Calculated properties

crystal	symmetry	method	result
rhombohedral O16 Ti3 V10	#166	r²SCANh	volume per atom 10.6 Å^3/atom
triclinic Ba1 O16 V6	#2	r²SCAN+U	computed band gap 2.01 eV